First-principles data

ordered In₀.₅Ga₀.₅N (P3m1, #156) by MACE-MPA-0 (machine-learned potential) => bulk modulus 117 GPa
MgCdZnTe3 (P3m1) by DFT-PBE (remark: without LO-TO splitting) => highest zone-center phonon frequency 256 cm⁻¹
Ga₃Al₂InN₃P₃ (P31m, #157), (112̄0)-plane biaxial strain: -1.5% by DFT-PBEsol => volume 15.5 Å³ per atom
Zr5NiPb3 (P63/mcm) by DFT-PBE => net magnetic moment 0.00 μB per atom